First-principles data

CaO2 (Pna21), -3% biaxial strain in the (001) plane, other dimensions held; DFT-r2SCAN; avg. NN distance rNN 1.764 angstrom; shortest bond length from Ca to its first coordination sphere 2.324 angstrom; maximum first-shell Ca–neighbour separation r_max 2.403 angstrom